{"formula": "tetragonal TiBaO3", "sg": "P4mm", "case": "B(Ba)", "xc": "HSE06 + a hydrogenic model with r²SCAN's band mass", "remark": "the perfect host is probably unstable at 0 K; the host's gap is unsure; this method missed its lab check", "transition level above valence band (+1/0) [eV]": 3.35, "transition level below conduction band (+1/0) [eV]": 0.00}
{"formula": "wurtzite GaN", "sg": "P6_3mc", "case": "Fe(i), N↑ − N↓ equivalent to 5 μB at q = +3 and 4 μB at q = +2", "xc": "r2SCAN", "remark": "one charge would lose its carrier to a band; this method missed its lab check", "transition level above valence band (+3/+2) [eV]": -0.10, "transition level below conduction band (+3/+2) [eV]": 2.47}
{"formula": "orthorhombic ZnMgO2", "sg": "Pmc2_1", "case": "Sn(Zn), ordered phase of the alloy", "xc": "r²SCAN with HSE06 band edges", "remark": "an unsure finite-size correction; the host's gap may be too narrow", "transition level above valence band (+2/+1) [eV]": 2.69, "transition level below conduction band (+2/+1) [eV]": 1.17}
{"formula": "silicon atom replacing selenium in a free-standing 1T-ZrSe2 monolayer", "xc": "HSE06", "remark": "one charge is never the lowest in HSE06 (negative U); a charge is only barely stable; such values missed their lab check", "transition level above valence band (-1/-2) [eV]": 1.05, "transition level below conduction band (-1/-2) [eV]": 0.15, "transition level relative to the vacuum level (-1/-2) [eV]": -5.13}
{"formula": "α-Al2O3", "sg": "R-3c", "case": "Co(Al), N↑ − N↓ equivalent to 3 μB at q = -1 and 2 μB at q = -2", "xc": "HSE06", "transition level above valence band (-1/-2) [eV]": 6.75, "transition level below conduction band (-1/-2) [eV]": 1.36}
{"formula": "4H-SiC", "sg": "P6_3mc", "case": "H(i)-Ge(Si), k configuration on the Si sublattice, M(q = 0) = 1 μ_B, M(q = -1) = 0 μ_B", "xc": "r2SCAN", "remark": "one charge is never the lowest (negative U); the pair isn't bound at some charges; this method missed its lab check", "transition level above valence band (0/-1) [eV]": 0.83, "transition level below conduction band (0/-1) [eV]": 1.77}
{"formula": "HfSiO4", "sg": "I41/amd", "case": "Fe on Hf's site, net spin 7 μB at charge +1 and 6 μB at charge 0, in a metastable form at charge 0", "xc": "DD-r²SCAN", "transition level above valence band (+1/0) [eV]": 1.17, "transition level below conduction band (+1/0) [eV]": 7.42}
{"formula": "tetragonal AlInP2", "sg": "P-4m2", "case": "Te(P)", "xc": "r²SCAN with HSE06 band edges + a hydrogenic model with r²SCAN's band mass", "remark": "this method missed its lab check", "transition level above valence band (+1/0) [eV]": 2.22, "transition level below conduction band (+1/0) [eV]": 0.05}
{"formula": "interstitial Rh in amorphous SrTiO3", "case": "averaged over the lowest-energy site in each cell", "xc": "PBEsol on r²SCAN geometries", "remark": "not checked against measurements; a learned potential made the glass", "transition level above valence band (+3/+1) [eV]": 1.20, "transition level above valence band (+1/-1) [eV]": 2.46}
{"formula": "zinc-blende InP", "sg": "F-43m", "case": "H(i)-S(P), minimum-energy configuration at every charge state", "xc": "DD-r²SCAN", "remark": "the pair may not be bound", "transition level above valence band (+2/0) [eV]": 0.81, "pressure coefficient of the transition level's height above the valence band (+2/0) [meV/GPa]": -37, "pressure coefficient of the transition level's depth below the conduction band (+2/0) [meV/GPa]": 125}
{"formula": "ZnTe", "sg": "F-43m", "case": "Bi on Te's site", "xc": "G0W0 from r²SCAN + r²SCAN+rVV10 relaxation energies", "remark": "spin-orbit coupling matters here, and is left out; not converged with the cell's size; not checked against measurements", "transition level above valence band (0/-1) [eV]": 0.66}
{"formula": "monoclinic ZrO2", "sg": "P2_1/c", "case": "Se(O), oxygen site having 3 zirconium neighbours, mean distance 2.09 Å, excess of spin-up over spin-down worth 0 μB at charge +8 and 1 μB at charge +7", "xc": "DD-r²SCAN", "remark": "it has rearranged away from the named sites; one charge is never the lowest (negative U); an unsure charge correction", "transition level above valence band (+8/+7) [eV]": 1.46, "transition level below conduction band (+8/+7) [eV]": 4.55}
{"formula": "zinc-blende AlAs", "sg": "F-43m", "case": "Cr on Al's site, net spin 3 μB at charge 0 and 4 μB at charge -1", "xc": "HSE06", "transition level above valence band (0/-1) [eV]": 0.99, "transition level below conduction band (0/-1) [eV]": 1.10}
{"formula": "stibnite Sb2S3", "case": "N(i)", "xc": "HSE06", "remark": "a lower state may be missing; an unsure finite-size correction; a charge may not be stable; this method missed its lab check", "transition level above valence band (+5/+4) [eV]": 0.31, "transition level below conduction band (+5/+4) [eV]": 1.53}
{"formula": "zincite (ZnO)", "case": "H(i)-Ag(Zn), minimum-energy configuration at every charge state", "xc": "DD-r²SCAN", "remark": "not checked against measurements", "transition level above valence band (+1/0) [eV]": 0.96, "pressure coefficient of the transition level's height above the valence band (+1/0) [meV/GPa]": 0, "pressure coefficient of the transition level's depth below the conduction band (+1/0) [meV/GPa]": 16}
{"formula": "excess Sn atom dissolved in P-doped SiO2 glass with P:Si of 1:8", "case": "averaged over the lowest-energy site in each cell", "xc": "r2SCAN", "remark": "not checked against measurements; the glass is a bond-switching model; charge or spin leaves the guest in some cells; inside a band", "transition level above valence band (+3/+2) [eV]": -1.21}
{"formula": "InAl7N8", "sg": "Cm", "case": "interstitial Pt, an ordered alloy", "xc": "HSE06", "remark": "a lower state may be missing; spin-orbit coupling matters here, and is left out; less sure for a partly filled d or f shell; the host's gap may be too narrow; this method missed its lab check", "transition level above valence band (+4/+2) [eV]": 0.57, "transition level below conduction band (+4/+2) [eV]": 3.97, "transition level above valence band (+2/+1) [eV]": 0.95, "transition level below conduction band (+2/+1) [eV]": 3.59, "transition level above valence band (+1/0) [eV]": 1.33, "transition level below conduction band (+1/0) [eV]": 3.21}
{"formula": "orthorhombic Si2CN4", "sg": "Aea2", "case": "Re(Si)", "xc": "G0W0 from r²SCAN + r²SCAN relaxation energies", "remark": "spin-orbit coupling matters here, and is left out; less sure for a partly filled d or f shell; an unsure finite-size correction; the carriers may be the host's own; a charge may not be stable; the host's gap may be too narrow; not converged with the cell's size; not checked against measurements", "transition level above valence band (-2/-3) [eV]": 5.11}
{"formula": "an extra Nb atom in amorphous Si3N4", "case": "mean over cells' lowest sites", "xc": "r²SCAN+rVV10 on r²SCAN geometries", "remark": "not checked against measurements; a learned potential made the glass; the guest binds to a flaw of the glass in some cells; inside a band", "transition level above valence band (+4/+3) [eV]": -0.18}
{"formula": "ZrHfO4", "sg": "Cmmm", "case": "Sc(Zr)", "xc": "DD-RSH-CAM", "remark": "less sure for a partly filled d or f shell; this method missed its lab check", "transition level above valence band (0/-1) [eV]": 1.39, "transition level below conduction band (0/-1) [eV]": 5.13}
{"formula": "triclinic Ge4SeS3", "sg": "P-1", "case": "Cu(Ge), ordered alloy, 2i site coordinated by 2 S and 1 Se, mean distance 2.48 Å", "xc": "HSE06", "remark": "less sure for a partly filled d or f shell; this method missed its lab check", "transition level above valence band (0/-1) [eV]": 0.12, "transition level below conduction band (0/-1) [eV]": 1.52}
{"formula": "cubic AlGa7As8", "sg": "F-43m", "case": "W(Ga), atomically ordered alloy, substitution at the 4a Wyckoff site, 4 neighbouring As atoms, average site–As distance 2.46 Å", "xc": "G0W0 from r²SCAN + r²SCAN relaxation energies", "remark": "spin-orbit coupling matters here, and is left out; less sure for a partly filled d or f shell; not converged with the cell's size; not checked against measurements", "transition level above valence band (0/-1) [eV]": 1.42}
{"formula": "bixbyite In2O3", "case": "N(O), N↑ − N↓ equivalent to 0 μB at q = +1 and 1 μB at q = 0", "xc": "HISS", "remark": "one charge is never the lowest (negative U); this method missed its lab check", "transition level above valence band (+1/0) [eV]": 1.83, "transition level below conduction band (+1/0) [eV]": 1.72}
{"formula": "HfO2", "sg": "Pca21", "case": "C on O's site next to Sr on Hf's site, in its lowest form at each charge", "xc": "r2SCAN", "remark": "not checked against measurements", "transition level above valence band (+1/0) [eV]": 2.57, "pressure coefficient of the transition level's height above the valence band (+1/0) [meV/GPa]": -8, "pressure coefficient of the transition level's depth below the conduction band (+1/0) [meV/GPa]": 19}
{"formula": "interstitial Mn in amorphous Si3N4", "case": "averaged over the lowest-energy site in each cell", "xc": "r²SCAN+rVV10 on r²SCAN geometries", "remark": "not checked against measurements; a learned potential made the glass; the guest binds to a flaw of the glass in some cells; charge or spin leaves the guest in some cells; inside a band", "transition level above valence band (+3/+2) [eV]": -0.34}
{"formula": "an extra V atom in amorphous Si3N4", "case": "mean over cells' lowest sites", "xc": "r²SCAN+rVV10 on r²SCAN geometries", "remark": "not checked against measurements; a learned potential made the glass; the guest binds to a flaw of the glass in some cells", "transition level above valence band (+3/+2) [eV]": 0.46, "transition level above valence band (+2/0) [eV]": 1.46}
{"formula": "C-type Sc2O3", "case": "Va(Sc), scandium site having 6 oxygen neighbours, mean distance 2.12 Å, excess of spin-up over spin-down worth 1 μB at charge 0 and 0 μB at charge -1", "xc": "HSE06", "remark": "one charge is never the lowest (negative U)", "transition level above valence band (0/-1) [eV]": 2.01, "transition level below conduction band (0/-1) [eV]": 3.69}
{"formula": "one Sc interstitial in FSG (SiOF) with 7% F", "case": "averaged over the lowest-energy site in each cell", "xc": "HSE06 on r²SCAN geometries", "remark": "not checked against measurements; the glass is a bond-switching model", "transition level above valence band (+3/+2) [eV]": 2.16, "transition level above valence band (+2/+1) [eV]": 3.21, "transition level above valence band (+1/0) [eV]": 5.82}
{"formula": "rutile SnO2", "case": "Mo(Sn), minimum-energy configuration at every charge state", "xc": "HSE06", "remark": "not checked against measurements", "transition level above valence band (+1/0) [eV]": 2.68, "pressure coefficient of the transition level's height above the valence band (+1/0) [meV/GPa]": 16, "pressure coefficient of the transition level's depth below the conduction band (+1/0) [meV/GPa]": 39}
{"formula": "lanthanum atom replacing platinum in a free-standing 1T-PtSe2 monolayer", "xc": "HSE06", "remark": "a charge is only barely stable; such values missed their lab check", "transition level above valence band (+1/0) [eV]": 0.13, "transition level below conduction band (+1/0) [eV]": 1.85, "transition level relative to the vacuum level (+1/0) [eV]": -6.00}
{"formula": "tetragonal SnZn2O4", "sg": "P4_122", "case": "Ir(Zn), 4a site, CN = 6 (O), d_avg = 2.13 Å", "xc": "DD-RSH-CAM", "remark": "spin-orbit coupling matters here, and is left out; less sure for a partly filled d or f shell; the host's gap may be too wide", "transition level above valence band (+3/+2) [eV]": 1.16, "transition level below conduction band (+3/+2) [eV]": 3.62, "transition level above valence band (+2/+1) [eV]": 2.36, "transition level below conduction band (+2/+1) [eV]": 2.41}
{"formula": "zinc-blende ZnS", "case": "W(i)", "xc": "G0W0 from r²SCAN + r²SCAN relaxation energies", "remark": "a lower state may be missing; spin-orbit coupling matters here, and is left out; less sure for a partly filled d or f shell; the host's gap may be too narrow; not converged with the cell's size; not checked against measurements", "transition level above valence band (+1/0) [eV]": 2.98}